formula & space group & theory & calculated band gap [eV] \\
\hline
monoclinic InZr2SiN5 & P2/c & r²SCAN & 2.04 \\
tetragonal CuMg4O5 & I4/m & r2SCAN+U & 1.38 \\